First-principles data

* 4H-SiC (space group #186), Mn-for-Si substitution (Mn_{Si}), 4H phase, +1 charge state, spin-1 state, on the Si h site, near-C_3v geometry: PBEsol on HSE06 geometries (remark: may be spin-contaminated) net spin magnetization summed over all C sites -0.20 electrons, net spin magnetization summed over all Mn sites 2.04 electrons, net spin magnetization summed over all Si sites 0.16 electrons